crystal	symmetry	system	functional	remark	magnetic moment [μB/atom]
Ca2V2O5	Pbam	-2.4% uniaxial strain along [100]	DFT (PBE)	not the ground state	0.38